{"formula": "coincidence interface of W(110) with Al-terminated α-Al2O3(0001)", "case": "11:4 coincidence cell, rotation angle 7.1°, Al2O3 strained by 3% and -3.4%", "xc": "RPBE", "remark": "not checked against measurements; an idealized interface; the partner is strained, as a thick film wouldn't be; its electronic or magnetic state is unsure", "work of separation for cleavage within the W, with its interfacial layer left attached [J/m²]": 6.07}